Calculated properties

Calculations on P substitution for Ni at the Σ11 (113)[1-10] symmetric tilt GB in fluorite NiSi2 (1 solute atom per 0.72 nm²) with RPBE (remark: not checked against measurements) yield an energy change on moving the solute from a substitutional site in bulk NiSi2 to the most stable segregation site of -1.20 eV.